Calculated properties

O8P2PtSr (C2/c) by r²SCAN -> effective mass of electrons 2.60 mₑ
F8O5Sb6 (P1) by r²SCAN+rVV10 -> effective mass of electrons at an angle of 2° to the crystallographic a axis 0.95 mₑ, effective mass m_n* for electrons 8° away from the c axis 4.7 mₑ, m_e* at 6° from the (010) plane normal 16 mₑ